Calculated properties

NaHg2AcF8 (space group #10); HSE06 hybrid DFT; computed bandgap: 4.18 eV
BiMn(BO3)2 (space group #2); HSE06 hybrid DFT; computed bandgap: 2.36 eV
Nd(SO4)Cl (space group #14); HSE06 hybrid DFT (remark: 4f levels left out); computed bandgap: 6.26 eV
MnIF (space group P21/c); HSE06 hybrid DFT; computed bandgap: 4.35 eV
KCuF4 (space group #14); HSE06 hybrid DFT; computed bandgap: 3.57 eV
Na2MnUN4 (space group #10); r2SCAN meta-GGA; computed bandgap: 0.67 eV
Cu2Au6In (space group #12); r2SCAN meta-GGA; computed bandgap: 0.00 eV
K2Mn3Cl8 (space group #166); r2SCAN+U+rVV10; computed bandgap: 4.11 eV
Hf2NbSe6 (space group #12); HSE06 hybrid DFT; computed bandgap: 0.00 eV
Ta5S8 (space group #194); HSE06 hybrid DFT; computed bandgap: 0.00 eV
Tl3PmHo2Se6 (space group #12); HSE06 hybrid DFT (remark: 4f levels left out); computed bandgap: 1.71 eV
Y3Rh9Zn3Si2 (space group P-62m); r2SCAN meta-GGA; computed bandgap: 0.00 eV
KEu(SeO3)2 (space group #15); HSE06 hybrid DFT; computed bandgap: 2.43 eV
CdGa2TeSe3 (space group #1); r2SCAN+rVV10; computed bandgap: 1.75 eV
RbKSiSe3 (space group #12); HSE06 hybrid DFT; computed bandgap: 2.88 eV
BaPtGeSi2 (space group #107); HSE06 hybrid DFT; computed bandgap: 0.00 eV
Cs2Cu2TiSe4 (space group #132); HSE06 hybrid DFT; computed bandgap: 2.23 eV
β-bismuth iron oxide (space group #62); GW (G₀W₀@r2SCAN); computed bandgap: 2.46 eV
Rb2SmYTe4 (space group P2/m); HSE06 hybrid DFT (remark: 4f levels left out); computed bandgap: 1.94 eV
Ba3MgSn2 (space group Ibam); HSE06 hybrid DFT; computed bandgap: 0.56 eV
K2PtO2 (space group #71); HSE06 hybrid DFT; computed bandgap: 3.55 eV
K2H4TeO6 (space group #15); r2SCAN+rVV10; computed bandgap: 3.64 eV
Rb3Zn2F8 (space group R-3m); r2SCAN meta-GGA; computed bandgap: 0.00 eV
(H3O)2SnCl6·8H2O (space group #14); HSE06 hybrid DFT; computed bandgap: 4.66 eV
Ba2ZnWO6 (space group Fm-3m); GW (G₀W₀@r2SCAN); computed bandgap: 4.81 eV
AgVS2 (space group #194); r2SCAN meta-GGA; computed bandgap: 0.00 eV
RbTlHgCl6 (space group #149); r2SCAN+rVV10; computed bandgap: 2.46 eV
LiEu3SiO4Cl3 (space group #53); HSE06 hybrid DFT; computed bandgap: 2.81 eV
K6Cd2O5 (space group #8); HSE06 hybrid DFT; computed bandgap: 2.44 eV
BaMnF6 (space group R-3); HSE06 hybrid DFT; computed bandgap: 5.54 eV
La6AlSb2 (space group #189); r2SCAN+rVV10; computed bandgap: 0.00 eV
Fr2Ba2(CO3)3 (space group #199); r2SCAN meta-GGA; computed bandgap: 4.69 eV